Simulation summary

r2SCAN+rVV10 run on hydroxylated monoclinic ZrO2(-111), with 4.5 bridging OH per nm², surface Zr atom (bonded to 6 O, and to O of the adsorbate; 1.6 Å below the adsorbate-free surface's top heavy atom) beside intact adsorbed N2O, coverage 0.75 per nm² finished: min. Zr-O bond distance = 2.00 angstrom, maximum Zr–O bond length = 2.32 angstrom, Zr–O bond length to the adsorbate = 2.60 angstrom